Computed values

formula; case; method; length of the shortest adsorbate-to-surface O-Ti bond [Å]
SiPh(OMe)3 adsorbed on bare TiN(100); coverage 0.56 per nm², intact; vdW-DF2; 2.42